DFT results

Within rev-vdW-DF2, B2 adsorbate on NbSi2(10-12), Si-terminated is found to have a shortest bond from adsorbate B to surface Si of 1.87 Å, a shortest bond from adsorbate B to surface Nb of 2.33 Å and a B-B bond length within the adsorbate of 1.58 Å. B2/δ-Ni2Si(100) (Ni-terminated, axes b < a < c) was studied in rev-vdW-DF2, where its shortest bond from adsorbate B to surface Si equals 1.96 Å, its shortest bond from adsorbate B to surface Ni equals 1.94 Å and its B-B bond length within the adsorbate equals 1.58 Å. Within rev-vdW-DF2, BC adsorbed on Si-terminated tetragonal MoSi2(112) is found to have a shortest bond from adsorbate B to surface Si of 1.92 Å, a shortest bond from adsorbate B to surface Mo of 2.29 Å, a shortest bond from adsorbate C to surface Si of 1.88 Å, a shortest bond from adsorbate C to surface Mo of 2.31 Å and a B-C bond length within the adsorbate of 1.47 Å.